intermetallic Hf2Ga5 [P4/mbm, #127] by MACE-MPA-0 (machine-learned potential) => volume 18.8 Å³ per atom
VMoPt14 [P4/mmm], neutral Pt vacancy (site 1 of 5), 32-atom cell by TASK => density of states within about 0.4 eV of the Fermi level 0.979 states/eV per atom, spin polarisation near the Fermi level 14.42 %, largest spin moment on one atom 1.881 μB
vacancy-ordered double perovskite rubidium hexabromotitanate(IV), neutral V(Rb), 36-site supercell by DD-RSH-CAM => largest spin moment on one atom 0.038 μB
intermetallic NiFe [P63/mmc, #194], Pt(Ni), substitution level 1/18 by PBEsol => density of states within about 0.4 eV of the Fermi level 1.107 states/eV per atom, spin polarisation near the Fermi level -35.33 %, largest spin moment on one atom 2.524 μB